Q: What does r2SCAN+rVV10 give for AuPdTe4 (space group P2/m, no. 10)?
A: The intensity reflection coefficient at 450 nm is 68 %, the intensity reflection coefficient at 550 nm is 72 %, the intensity reflection coefficient at 633 nm is 73 % and the intensity reflection coefficient at 650 nm is 73 %.

Task: estimate the DFT-r2SCAN result for ZnZr6Te2 (space group P-62m, no. 189).
Answer: intensity reflection coefficient at 450 nm 48 %, intensity reflection coefficient at 550 nm 55 %, intensity reflection coefficient at 633 nm 55 % and intensity reflection coefficient at 650 nm 55 %